Simulation summary

orthorhombic SiS2, -2.25% strain along [010], no Poisson relaxation / PBE+D3 / directionally averaged hole effective mass (harmonic mean) 1.473 mₑ / E_strained − E_unstrained 0.706 meV per atom / stress along the uniaxial loading direction (positive for tension) -0.432 GPa
Zn5MnO6 [P3m1], +3% strain along [11-20], no Poisson relaxation / PET-OMat-S (machine-learned potential) / E_strained − E_unstrained 6.352 meV per atom / stress along the uniaxial loading direction (positive for tension) 5.233 GPa